Simulation summary

The band of the Ge-P stretch of PH2 bonded to Ge (one mode per cell) at the reacting site after the step PH3(g) → PH2* + H* (at two bonded surface atoms (bare Ge and bare Ge)) on H-terminated Si(110) (apart from the reaction site) (1.3 nm² cell) was studied in DFT (PBEsol) (remark: the product may have lower forms), where its harmonic wavenumber equals 334 cm-1.

Within DFT (r2SCAN), the Hf–Al complex (HfY–AlY) in C-type yttrium(III) oxide (charge 0, C1 symmetry, further mode above the host's phonon bands: the only one, largest on an O with 1 Hf and 2 Y as neighbours) is found to have a harmonic wavenumber of 706 cm-1.

The band of the rock of CH2 bonded to C and Ir (mixed with the rock of CH3 bonded to C; one mode per cell) at the reacting site before the step Et* + H* → C2H6 (earlier: C2H6 dissociates at a bond to H) on uncovered (111) face of iridium (1.0 nm² cell) was studied in rev-vdW-DF2 (remark: such values missed their lab check in r2SCAN+rVV10), where its harmonic wavenumber equals 650 cm-1.

Within rev-vdW-DF2, the band of the Mo-Cl stretch of Cl bonded to Mo and Ru (one mode per cell) at the reacting site after the step MoO2Cl2 → MoO2Cl* + Cl* on ruthenium(0001) carrying a quarter monolayer of oxygen in hcp hollows, (2×2) (1.0 nm² cell) (remark: such values missed their lab check in r2SCAN+rVV10; the product may have lower forms) is found to have a harmonic wavenumber of 310 cm-1.

A H interstitial defect (Hᵢ) in hexagonal lanthanum(III) oxide (charge -1, D3d symmetry, local vibrational mode: the highest of 3, 2-fold degenerate) was studied in RPBE at r2SCAN's lattice, where its harmonic wavenumber (70-site cell, one k-point) equals 969 cm-1.

The Y–B complex (YAl–BAl) in 2H-aluminium nitride (charge +1, Cs symmetry, local vibrational mode: the highest of 2, mainly a stretch of N-B) was studied in RPBE at r2SCAN's lattice, where its harmonic wavenumber equals 1093 cm-1.

Within DFT (PBEsol), the Sn–N complex (SnGe–NGe) in diamond-cubic germanium in Fd-3m (at the measured lattice, charge 0, C3v symmetry, local vibrational mode: the highest of 2) is found to have a harmonic wavenumber (64-site cell, one k-point) of 410 cm-1.

The band of the scissor of CH2 bonded to C and O (one mode per cell) at the reacting site after the step O-H* + SiMe3(OEt) → O-SiMe2(OEt)* + CH4 on OH-terminated α-cristobalite SiO₂(101) with 4.9 single Si-OH groups per nm² (1.6 nm² cell) was studied in r2SCAN+rVV10 (remark: such values missed their lab check in r2SCAN+rVV10; the product may have lower forms), where its harmonic wavenumber equals 1504 cm-1 and its harmonic wavenumber with D in place of H equals 1111 cm-1.

Al on Zn's site next to a vacancy of Zn in zinc-blende ZnSe in F-43m (charge -1, Cs symmetry, local vibrational mode: the 2nd highest of 3, mainly a stretch of Se-Al) was studied in RPBE at r2SCAN's lattice, where its harmonic wavenumber (64-site cell, one k-point) equals 337 cm-1.

The N–B complex (Nᵢ–B_{Ga}) in wurtzite gallium(III) nitride in P6₃mc (charge 0, Cs symmetry, local vibrational mode: the 2nd highest of 10, shared by the defect's N and B) was studied in RPBE at r2SCAN's lattice, where its harmonic wavenumber equals 948 cm-1.

Within hybrid DFT (HSE06), the H–Cl complex (Hᵢ–Cl_{S}) in 2H-tungsten disulphide in P6₃/mmc (2H polytype, at the measured lattice, charge -1, Cs symmetry, local vibrational mode: the highest of 5, mainly a stretch of W-H) is found to have a harmonic wavenumber of 1315 cm-1.

The band of the O-H stretch of OH bonded to Ga (one mode per cell) at the reacting site after the step O-SiH3* + H2O → O-SiH2(OH)* + H2 (earlier: SiH3(NiPr2) binds at O-H and loses NiPr2 as HNiPr2) on amorphous InGaZnO4 with 6.9 OH per nm² (1.2 nm² cell) was studied in r2SCAN+rVV10 (remark: such values missed their lab check in r2SCAN+rVV10; one small patch, and a learned potential made the glass; the product may have lower forms), where its harmonic wavenumber equals 3800 cm-1, its anharmonic wavenumber (Morse estimate) equals 3614 cm-1 and its harmonic wavenumber with D in place of H equals 2766 cm-1.